Simulation summary

Formula & Space group & Case & Method & Result \\
\hline
monocalcium silicate (CaSiO3) & R-3, No. 148 & (10-10)-oriented surface & r²SCAN & ionization potential 5.8 eV \\
FeHf2ZrN5 & C2/m, No. 12 & - & r²SCAN & atomic volume 13 Å3/atom \\
Sr2MoO4 & Pccn, No. 56 & - & r2SCAN+U & E_f -2.8 eV per atom \\
Co3Ag3Sb4 & I-43d, No. 220 & - & r2SCAN+rVV10 & net spin moment 0.3 μ_B/atom \\